Calculated properties

a mean-field microkinetic model on optB88-vdW//rev-vdW-DF2 (worse than guessing on published processes) predicts that an AB-type thermal ALD process (A = Ti(C₆H₆)₂, B = Si₃H₈) for TiSi₂ on Si-terminated TiSi₂(111) in the C54 structure (doses: 10 Pa for 2 s then 100 Pa for 10 s, with 5 s purges) (remark: this model missed its lab check; the model has no sink for the precursor's carbon, so any that stays limits growth; saturation is unsure, as dense layers rebuild the surface; no growth of TiSi2, with solid SiC favoured; that may be false, as this functional puts deposition too far uphill) has a net Si gain per ALD cycle at a substrate temperature of 200 °C of 0.00 atoms/nm², a net Ti gain per ALD cycle at a substrate temperature of 200 °C of 0.00 atoms/nm², a net Si gain per ALD cycle at a substrate temperature of 300 °C of 0.00 atoms/nm² and a net Ti gain per ALD cycle at a substrate temperature of 300 °C of 0.00 atoms/nm². PBE0-D3(BJ)//ωB97X-D3(BJ) gives the splitting of a free LuF₃ molecule into neutral LuF₂ and F fragments (remark: not checked against measurements) a bond dissociation energy D_0 of 6.26 eV. PBEsol ΔSCF on r²SCAN+rVV10 geometries gives an N atom (in C2H6N; bonded to 2 C, and to 2 Zn of the surface) of the adsorbed product of the step SiMe3(NMe2) → SiMe3* + NMe2* on bare wurtzite ZnO(10-10) (coverage 0.75 per nm²) (remark: its lab check passed, but had no case like this; the product may have lower forms) an E_B(N 1s) (adsorbate-free surface E_vac = 0, calibrated to one experimental line) of 403.30 eV. RPBE on r²SCAN geometries gives copper vacancy (V_Cu) diffusion in copper (space group #225) (self-diffusion) an E_a for diffusion, equilibrium c_v of 1.64 eV. HSE06 on r²SCAN geometries gives an In atom (with a share of the trapped electrons; neighbours O at 2.12, 2.18, 2.38 and 2.42 Å; nearest metal Ga at 2.64 Å; 2.2 Å from the defect) at an O vacancy holding one H (charge -1; as H on metal; the missing O was bonded to 1 In and 3 Ga; nearest metals Ga at 1.8 Å, Ga at 2.2 Å, In at 2.2 Å, Ga at 2.4 Å and Ga at 3.0 Å) in amorphous mixed oxide of indium, gallium and zinc in the atomic proportions 1:3:2 (remark: such values missed their lab check, which had only other elements; a learned potential made the glass; metals trap two of the electrons, and in HSE06 such forms are almost never as stable as charge +1; includes a lasting rearrangement of the glass) a C_Q(¹¹⁵In) of -331 MHz and an EFG tensor asymmetry of 0.68. HSE06 hybrid DFT predicts that C on Si's site next to P on Si's site in alpha-quartz SiO2 (space group P3221) (charge 0, spin 1/2, about C1 symmetry, nucleus: C with 3 O at 1.35 to 1.37 Å, part of the defect and with the most spin) (remark: this charge is never the stable one) has a smallest-magnitude principal component of the carbon-13 HFC tensor of 410 MHz, an intermediate-magnitude principal value of the ¹³C hyperfine tensor of 410 MHz, a ¹³C hyperfine principal value A_zz (largest in magnitude) of 626 MHz and a core polarisation term of the ¹³C isotropic HFCC of -73.2 MHz. B2GP-PLYP-D3(BJ)//ωB97X-D3(BJ) predicts that the gas-phase ion-pair formation e⁻ + GaMe2(NH2) → GaMe(NH2)⁺ + CH3⁻ + e⁻ (remark: not checked against measurements) has a 0 K thermochemical threshold energy of 9.52 eV. GGA-PBEsol predicts that ClHSc (space group #166) (r2SCAN structure) (remark: without dispersion, so weakly bound layers or chains may lie too far apart) has a ballistic-limit conductance per cross-sectional area, current crossing the (0001) plane of 0.00884 ×10¹⁵ S/m², a ballistic-limit conductance per cross-sectional area, current crossing the (10-10) plane of 0.152 ×10¹⁵ S/m², a ballistic-limit conductance per cross-sectional area, current crossing the (11-20) plane of 0.152 ×10¹⁵ S/m² and a ballistic-limit conductance per cross-sectional area, current crossing the (10-11) plane of 0.151 ×10¹⁵ S/m². a mean-field microkinetic model on rev-vdW-DF2 (worse than guessing on published processes) gives thermal atomic layer deposition of MoSi₂ from MoBr₄, followed by Si₂Cl₆ and then H₂, on the Si-terminated (112) surface of tetragonal MoSi₂ (doses: 10 Pa for 2 s then 100 Pa for 10 s then 100 Pa for 10 s, with 5 s purges) (remark: this model missed its lab check; growth from the precursor alone may be false; no growth of MoSi2, with solid MoBr2 favoured; that may be false, as this functional puts deposition too far uphill) a net Mo gain per ALD cycle at a substrate temperature of 100 °C of 0.00 atoms/nm² and a net Si gain per ALD cycle at a substrate temperature of 100 °C of 0.00 atoms/nm². RPBE//rev-vdW-DF2 gives the (211) surface of VAl3 (space group I4/mmm) (outer planes as cut: Al/Al/Al/V at depths of 0.0/0.4/0.8/1.2 Å, axes: 3.8 × 3.8 × 8.3 Å) (remark: not checked against measurements) a vacuum work function of 4.14 eV. RPBE//r²SCAN+rVV10 gives the reaction SiH3CH3(g) → SiH2CH3* + H* (dissociative adsorption) at the two atoms of one dimer (bare Si and bare Si) on otherwise hydrogen-covered silicon (001)-(2×1) surface (2.36 nm² cell) (remark: not checked against measurements) a precursor-state adsorption energy before reaction (negative = bound) of 0.01 eV and an energy of the product relative to the separated reactants of -1.71 eV. r²SCAN with semicore states gives a Zn atom (bonded to 4 O at 1.91 to 2.08 Å) in amorphous In-Ga-Zn oxide (In:Ga:Zn = 5:1:3) (defect-free, quenched sample 1) (remark: such values missed their lab check; a learned potential made the glass) a ⁶⁷Zn NQCC (C_Q) of 11.5 MHz.